DFT results

[r²SCAN] orthorhombic Co5Ni2Rh (space group Pmmn): n(Co 3d) per atom summed over filled states = 7.7, occupied Co 3d band centre relative to EF = -2.78 eV, n(Ni 3d) per atom summed over filled states = 8.8, occupied Ni 3d band centre relative to EF = -2.33 eV, n(Rh 4d) per atom summed over filled states = 8.4, occupied Rh 4d band centre relative to EF = -3.35 eV
[r²SCAN] Ca2Fe2Ni15 (space group R-3m): net magnetization = 0.72 T, spin polarization of the density of states at the Fermi level = -67 %